Computed values

At the r2SCAN level, CaLa2ZrO6 (space group Ibca) shows a formation energy from the elements of -3.6 eV per atom.

According to r²SCAN+rVV10, AsHSi (space group I-4, #82) has a calculated density of 3.24 g/cc, a signed distance to the hull of all other phases (positive above) of 82 meV per atom and a cohesive energy of 3.40 eV per atom.

According to r²SCAN+rVV10, CsPaSe3 (space group R-3m, #166) has a calculated density of 5.59 g/cc, a signed distance to the hull of all other phases (positive above) of 31 meV per atom and a cohesive energy of 4.76 eV per atom.

According to r²SCAN+rVV10, Br8Na2Sn3 (space group P-4m2, #115) has a formation energy from the elements of -1.1 eV per atom.

According to r2SCAN, CaCdNaPt2 (space group Imm2, #44) has a magnetic moment of 0.0 μ_B/atom.

At the r²SCAN+rVV10 level, Cl3MgTl (space group Pnma, #62) shows a calculated density of 4.62 g/cc, a signed distance to the hull of all other phases (positive above) of 11 meV per atom and a cohesive energy of 3.46 eV per atom.

According to r²SCAN+rVV10, Cs3YV2O8 (space group P-3m1) has a formation energy from the elements of -2.8 eV per atom.

According to r2SCAN, GdCrIr4 (space group Cmmm) has a magnetic moment of 0.6 μ_B/atom.